Calculated properties

Task: estimate the DD-RSH-CAM result for substitutional rhenium on the aluminum site in ordered In0.25Al0.75P [P-43m] (an ordered alloy).
Answer: nearest-neighbour distance dNN of Re (neighbour: P), charge +2 2.30 Å, distance of the Re atom from the lattice site, charge +2 0.02 Å, nearest-neighbour distance dNN of Re (neighbour: P), charge +1 2.31 Å, distance of the Re atom from the lattice site, charge +1 0.01 Å, nearest-neighbour distance dNN of Re (neighbour: P), charge 0 2.31 Å and distance of the Re atom from the lattice site, charge 0 0.01 Å